First-principles data

We ran r2SCAN with HSE06 band edges on interstitial H in stannite Cu2ZnSiS4 in I-42m and found that its charge-state transition level (1−/1+) referenced to the VBM is 1.18 eV and its charge-state transition level (1−/1+) under the CBM is 1.37 eV.
We ran PBE0 on a Si-on-Al substitution neighboring a Mg-on-Al substitution in alpha-Al2O3 in R-3c, rhombohedral (remark: some electrons of Mg_Al–Si_Al(-4) may be the host's own) and found that its charge-state transition level (4−/2−) referenced to the VBM is 8.46 eV.
We ran HSE06 hybrid DFT on an As-on-Se substitution in CdSe in P63mc, hexagonal (on the 2a site, fractional coordinates 0, 0, 0.19) (remark: further charges may be stable) and found that its charge-state transition level (1+/2+) referenced to the VBM is 0.04 eV, its charge-state transition level (1+/2+) under the CBM is 1.51 eV, its charge-state transition level (0/1+) referenced to the VBM is 0.26 eV, its charge-state transition level (0/1+) under the CBM is 1.30 eV, its charge-state transition level (1−/0) referenced to the VBM is 0.70 eV and its charge-state transition level (1−/0) under the CBM is 0.85 eV.
We ran r2SCAN with HSE06 band edges on a Sn antisite on the Ca site in Ca2Al2Sn2O9 in Pbcn, orthorhombic (remark: further charges may be stable) and found that its charge-state transition level (0/2+) referenced to the VBM is 3.03 eV and its charge-state transition level (0/2+) under the CBM is 1.81 eV.